Simulation summary

crystal	symmetry	case	method	remark	result	expt.
TaWS2Se2	P-6m2	at 2 GPa	PBE	-	density of states within about 0.2 eV of the Fermi level 0.463 states/eV per atom	-
Ti3HfCN3	R3m	-	PET-OMat-S (machine-learned potential)	-	energy of formation -1.6 eV/atom	-
trigonal GeSi₂	P-3m1	(0001) in-plane biaxial strain of -1%	GFN1-xTB (tight binding)	-	hole mass (harmonic mean over directions) 0.236 m_e; energy relative to the unstrained cell 2.460 meV/atom; mean in-plane stress, positive in tension -1.748 GPa	-
tetragonal NbO₂	I4₁/a	(001) in-plane biaxial strain of +1.5%	HSE03	-	calculated smallest direct gap 1.302 eV	-
rhombohedral Mg₄GaSb	R-3m	-	LDA	-	volume 24 Å³/atom	-
rhombohedral BiRuO₃	R3c	-	MACE-MPA-0 (machine-learned potential)	-	volume 13 Å³/atom	-
AlN	F-43m	+0.75% uniaxial strain along [111]	GW (G0W0@PBE)	-	calculated band gap 4.7 eV	unstrained AlN (zincblende, F-43m): band gap = 5.34 eV
orthorhombic Pt₃Fe	Cmmm	(001) in-plane biaxial strain of +3%	PET-OMat-S (machine-learned potential)	-	energy relative to the unstrained cell 27.85 meV/atom; mean in-plane stress, positive in tension 9.998 GPa	-
tetragonal ordered AlP₀.₅Sb₀.₅	P-4m2	-	HSEsol	-	calculated band gap 1.2 eV	-
Ba2SnTiO6	Fm-3m	+2% uniaxial strain along [001]	MACE-MPA-0 (machine-learned potential)	-	energy relative to the unstrained cell 3.342 meV/atom; uniaxial stress, positive in tension 3.784 GPa	-
cubic CsLaTiNbO₆	F-43m	-	SevenNet-0 (machine-learned potential)	without LO-TO splitting	top optical phonon 674 cm-1	-
orthorhombic SnSi₁₁	C222	under 12 GPa	PET-OMat-S (machine-learned potential)	-	volume 15 Å³/atom	-
sinoite (Si₂N₂O)	-	-	PBE+D3	-	mean electron mass 0.46 m_e	-
rhombohedral TaSi₄C₅	R3m	-	WC	doubtful: it includes the strain energy of another functional's geometry	energy of formation -0.1 eV/atom	-
tetragonal ordered Mg₀.₅Zn₀.₅O	P4/mmm	+1.5% [110] uniaxial strain	PET-OMat-S (machine-learned potential)	-	volume 10 Å³/atom	-
GaAlNP	Pm	+6.75% shear strain between [010] and [100]	PBEsol	-	density of states within about 0.2 eV of the Fermi level 0.077 states/eV per atom; energy relative to the unstrained cell 10.89 meV/atom; shear stress 3.380 GPa	-